InGaZnO4 in the amorphous state, O atom (bonded to 2 In, 1 Ga and 1 Zn; 3.67 Å from the defect) at interstitial H (charge +1; as a hydroxyl; nearest metals Zn at 2.3 Å, In at 2.5 Å, Zn at 2.6 Å, Ga at 2.6 Å and Zn at 2.8 Å) / HSE06 on r2SCAN geometries (remark: such values missed their lab check; a learned potential made the glass) / NQCC C_Q for ¹⁷O 3.46 MHz
a-In–Ga–Zn–O with cation ratio In:Ga:Zn = 3:1:2, O atom (bonded to 1 In, 1 Ga and 2 Zn at 1.84 to 2.13 Å), non-defective cell, melt-quench realization 2 / r2SCAN with semicore states (remark: such values missed their lab check; a learned potential made the glass) / NQCC C_Q for ¹⁷O -2.24 MHz
a-In–Ga–Zn–O with cation ratio In:Ga:Zn = 1:1:2, O atom (bonded to 3 In and 1 Zn; 3.75 Å from the defect) at an O vacancy (charge 0; the missing O was bonded to 1 In and 2 Zn; nearest metals In at 1.8 Å, Zn at 1.8 Å, Zn at 2.2 Å, Zn at 2.8 Å and In at 3.4 Å) / HSE06 on r2SCAN geometries (remark: such values missed their lab check; a learned potential made the glass) / NQCC C_Q for ¹⁷O -2.31 MHz
amorphous In-Ga oxide (In:Ga = 3:1), O atom (bonded to 2 In and 1 Ga at 1.83 to 2.15 Å), defect-free, quenched sample 3 / HSE06 on r2SCAN geometries (remark: such values missed their lab check; a learned potential made the glass) / NQCC C_Q for ¹⁷O 4.79 MHz
a-In-Zn-O (cation ratio In:Zn = 1:2), O atom (bonded to 1 In and 3 Zn; 3.44 Å from the defect) at an O vacancy (charge +2; the missing O was bonded to 4 In; nearest metals In at 2.1 Å, In at 2.2 Å, In at 2.4 Å, In at 2.8 Å and Zn at 3.0 Å) / LAK on r2SCAN geometries (remark: such values missed their lab check; a learned potential made the glass; includes a lasting rearrangement of the glass) / NQCC C_Q for ¹⁷O 3.03 MHz
a-In–Ga–Zn–O with cation ratio In:Ga:Zn = 1:3:6, O atom (bonded to 1 Ga and 2 Zn; 2.84 Å from the defect) at interstitial H (charge -1; as H on metal; nearest metals Zn at 1.6 Å, Ga at 2.4 Å, Zn at 2.8 Å, Zn at 2.9 Å and Zn at 3.0 Å) / LAK on r2SCAN geometries (remark: such values missed their lab check; a learned potential made the glass; usually not the lowest form at this charge) / NQCC C_Q for ¹⁷O 4.38 MHz
a-In–Ga–Zn–O with cation ratio In:Ga:Zn = 1:1:4, O atom (bonded to 2 In and 2 Zn at 2.03 to 2.18 Å), non-defective cell, melt-quench realization 2 / r2SCAN with semicore states (remark: such values missed their lab check; a learned potential made the glass) / NQCC C_Q for ¹⁷O -2.12 MHz
amorphous In-Ga oxide (In:Ga = 2:1), O atom (bonded to 2 In and 1 Ga; 2.46 Å from the defect) at an O vacancy holding two H (charge 0; as two H on metals; the missing O was bonded to 3 In and 1 Ga; nearest metals Ga at 1.9 Å, In at 2.2 Å, In at 2.3 Å, In at 2.5 Å and In at 3.4 Å) / LAK on r2SCAN geometries (remark: such values missed their lab check; a learned potential made the glass) / NQCC C_Q for ¹⁷O 3.47 MHz
a-In–Ga–Zn–O with cation ratio In:Ga:Zn = 4:2:3, O atom (bonded to 2 In and 1 Ga; 2.57 Å from the defect) at interstitial H (charge -1; as H on metal; nearest metals In at 1.8 Å, Zn at 1.8 Å, Ga at 2.8 Å, In at 2.9 Å and Zn at 3.0 Å) / LAK on r2SCAN geometries (remark: such values missed their lab check; a learned potential made the glass; usually not the lowest form at this charge) / NQCC C_Q for ¹⁷O 4.44 MHz
a-In-Zn-O (cation ratio In:Zn = 1:1), O atom (of a hydroxyl; neighbours Zn at 2.04 Å (which has 4 O), Zn at 2.05 Å (4 O), In at 2.24 Å (6 O); H at 0.970 Å; 0.97 Å from the defect) at interstitial H (charge +1; as a hydroxyl; nearest metals Zn at 2.5 Å, Zn at 2.5 Å, In at 2.8 Å, In at 2.9 Å and In at 3.1 Å) / LAK on r2SCAN geometries (remark: such values missed their lab check; a learned potential made the glass) / NQCC C_Q for ¹⁷O -7.21 MHz / EFG tensor asymmetry 0.26
a-In-Ga-O (cation ratio In:Ga = 1:5), O atom (neighbours Ga at 1.87 Å (which has 4 O), Ga at 1.93 Å (4 O), Ga at 2.01 Å (4 O); 1.69 Å from the defect) at an O vacancy (charge +2; the missing O was bonded to 3 Ga; nearest metals Ga at 1.7 Å, Ga at 2.1 Å, Ga at 2.2 Å, Ga at 2.4 Å and Ga at 3.2 Å) / HSE06 on r2SCAN geometries (remark: such values missed their lab check; a learned potential made the glass) / NQCC C_Q for ¹⁷O 6.14 MHz / EFG tensor asymmetry 0.23
a-In-Zn-O (cation ratio In:Zn = 1:3), O atom (bonded to 1 In and 3 Zn at 1.95 to 2.05 Å), non-defective cell, melt-quench realization 2 / LAK on r2SCAN geometries (remark: such values missed their lab check; a learned potential made the glass) / NQCC C_Q for ¹⁷O -1.49 MHz
amorphous In-Ga-Zn oxide (In:Ga:Zn = 3:2:1), O atom (bonded to 2 In and 1 Ga; 2.31 Å from the defect) at an O vacancy holding one H (charge -1; as H on metal; the missing O was bonded to 3 In and 1 Ga; nearest metals Ga at 1.6 Å, In at 1.7 Å, In at 2.3 Å, In at 2.5 Å and Ga at 3.7 Å) / LAK on r2SCAN geometries (remark: such values missed their lab check; a learned potential made the glass; it may ionize in a larger cell; metals trap two of the electrons, and in HSE06 such forms are almost never as stable as charge +1) / NQCC C_Q for ¹⁷O 4.97 MHz
a-In–Ga–Zn–O with cation ratio In:Ga:Zn = 2:1:1, O atom (bonded to 1 In, 1 Ga and 2 Zn at 1.87 to 2.09 Å), non-defective cell, melt-quench realization 4 / r2SCAN with semicore states (remark: such values missed their lab check; a learned potential made the glass) / NQCC C_Q for ¹⁷O 3.69 MHz
a-In–Ga–Zn–O with cation ratio In:Ga:Zn = 5:1:6, O atom (bonded to 3 In and 1 Zn; 3.00 Å from the defect) at an O vacancy holding one H (charge -1; as H on metal; the missing O was bonded to 2 In and 2 Zn; nearest metals In at 1.6 Å, In at 1.9 Å, In at 2.5 Å, Zn at 2.5 Å and Zn at 2.8 Å) / r²SCAN (remark: such values missed their lab check; a learned potential made the glass; it may ionize in a larger cell; metals trap two of the electrons, and in HSE06 such forms are almost never as stable as charge +1; includes a lasting rearrangement of the glass; the sign means little, as η is near 1) / NQCC C_Q for ¹⁷O 2.48 MHz / EFG tensor asymmetry 0.94
a-In–Ga–Zn–O with cation ratio In:Ga:Zn = 10:1:1, O atom (bonded to 3 In; to 4 In without the defect; 1.43 Å from the defect) at interstitial H (charge +1; as a hydroxyl; nearest metals In at 2.5 Å, In at 2.6 Å, In at 2.8 Å, In at 2.9 Å and In at 2.9 Å) / HSE06 on r2SCAN geometries (remark: such values missed their lab check; a learned potential made the glass; the structure isn't a minimum in HSE06; includes a lasting rearrangement of the glass) / NQCC C_Q for ¹⁷O -2.28 MHz
a-In–Ga–Zn–O with cation ratio In:Ga:Zn = 3:1:1, O atom (bonded to 4 In; 3.05 Å from the defect) at an O vacancy holding one H (charge +1; as H on metal; the missing O was bonded to 2 In and 1 Ga; nearest metals Ga at 1.6 Å, In at 2.2 Å, In at 2.6 Å, In at 3.2 Å and In at 3.6 Å) / r²SCAN (remark: such values missed their lab check; a learned potential made the glass) / NQCC C_Q for ¹⁷O 2.31 MHz / EFG tensor asymmetry 0.52
Ga2O3 in the amorphous state, O atom (bonded to 3 Ga at 1.85 to 1.87 Å), non-defective cell, melt-quench realization 2 / LAK on r2SCAN geometries (remark: such values missed their lab check; a learned potential made the glass) / NQCC C_Q for ¹⁷O 5.32 MHz
amorphous In-Zn oxide (In:Zn = 5:1), O atom (bonded to 3 In at 2.07 to 2.14 Å), defect-free, quenched sample 2 / r²SCAN (remark: such values missed their lab check; a learned potential made the glass) / NQCC C_Q for ¹⁷O 4.20 MHz / EFG tensor asymmetry 0.72
a-In–Ga–Zn–O with cation ratio In:Ga:Zn = 1:2:1, O atom (bonded to 1 In and 2 Ga; 3.31 Å from the defect) at an O vacancy holding one H (charge +1; as H on metal; the missing O was bonded to 1 In, 1 Ga and 1 Zn; nearest metals Ga at 1.7 Å, Zn at 1.9 Å, In at 2.9 Å, Zn at 3.5 Å and Ga at 3.5 Å) / r²SCAN (remark: such values missed their lab check; a learned potential made the glass; includes a lasting rearrangement of the glass) / NQCC C_Q for ¹⁷O 5.42 MHz / EFG tensor asymmetry 0.56
amorphous In-Ga-Zn oxide (In:Ga:Zn = 2:1:2), O atom (bonded to 2 Ga and 1 Zn; 2.90 Å from the defect) at an O vacancy holding two H (charge +2; as one H on metal and a hydroxyl; the missing O was bonded to 1 In, 1 Ga and 2 Zn; nearest metals Zn at 1.8 Å, Zn at 2.0 Å, Ga at 2.2 Å, In at 2.9 Å and Zn at 3.3 Å) / HSE06 on r2SCAN geometries (remark: such values missed their lab check; a learned potential made the glass) / NQCC C_Q for ¹⁷O 5.08 MHz
a-In–Ga–Zn–O with cation ratio In:Ga:Zn = 2:2:1, O atom (bonded to 2 In, 1 Ga and 1 Zn; 3.24 Å from the defect) at interstitial H (charge +1; as a hydroxyl; nearest metals Ga at 2.3 Å, Zn at 2.5 Å, Zn at 2.9 Å, In at 3.0 Å and In at 3.1 Å) / LAK on r2SCAN geometries (remark: such values missed their lab check; a learned potential made the glass) / NQCC C_Q for ¹⁷O 1.39 MHz